First-principles data

1. hexagonal RbNaBeF$_4$ [P6$_3$]: MS2 (remark: doubtful) hole conductivity effective mass (directional harmonic mean) 7.033 mₑ
2. tetragonal PbSnHf$_2$O$_6$ [P4/mmm]: DFT-PBEsol density 9.378 g/cm^3, unit-cell edge length a 4.101 Å
3. rhombohedral CaB$_2$CrO$_6$ [R-3]: PBE+U net spin moment 0.20 μB/atom
4. CdZnSe2 [P-4m2], +2% biaxial strain in the (001) plane: Stillinger-Weber (force field) strain energy 6.308 meV per atom, average in-plane normal stress (+ tensile, − compressive) 1.966 GPa
5. α-silicon nitride: LAK hole conductivity effective mass (directional harmonic mean) 1.432 mₑ
6. tetragonal ordered Ga$_{0.75}$Al$_{0.25}$As [P-4m2]: GW (G₀W₀@PBEsol) calculated direct band gap 1.500 eV [experiment: Ga0.75Al0.25As (alloy, F-43m): band gap 1.81 eV (film, 300 K, direct, reflectivity)]
7. monoclinic HfTi$_2$SiO$_8$ [Pm], uniaxially strained by +3% along [010]: DFT (LDA) (remark: doubtful: the differences between the cells may be largely numerical noise or rounding) hole conductivity effective mass (directional harmonic mean) 1.660 mₑ
8. monoclinic Mo$_4$Re [C2/m], ε$_{biax}$ = -1% in the (001) plane: DFT-PBEsol atomic volume 15.0 Å³/atom
9. monoclinic CsNaNiO$_2$ [C2/m]: PBE+U calculated gap between occupied and unoccupied bands at the sampled k-points (may overestimate the band gap, reported as 0 below 0.1 eV) 2.16 eV
10. orthorhombic Ta$_2$Nb$_3$CN$_4$ [Amm2]: PET-OMat-S (machine-learned potential) lowest optical phonon frequency at Γ (imaginary shown as negative) 100.4 cm^-1
11. monoclinic HfSi$_2$GeO$_8$ [Pm]: DFT-PBEsol calculated band gap 3.60 eV
12. cubic CaZn$_5$ [F-43m]: DFT-PBE (remark: doubtful) D(E$_F$) 0.382 states/eV per atom
13. DyNi₂Si₂ [I4/mmm, no. 139]: PET-OMat-S (machine-learned potential) atomic volume 14.9 Å³/atom
14. tetragonal TaP (tantalum phosphide) [I4$_1$md]: optB88-vdW atomic volume 16.0 Å³/atom
15. MoReSe$_4$, ultrathin sheet: DFT (LDA) average DOS within approximately ±0.2 eV of the Fermi level 0.480 states/eV per atom
16. BaSrHf₂O₆ [Imm2, No. 44], under 5 GPa: DFT-r2SCAN longest Ba bond length in the first coordination shell 3.167 Å, ΔV/V$_0$ -2.813 %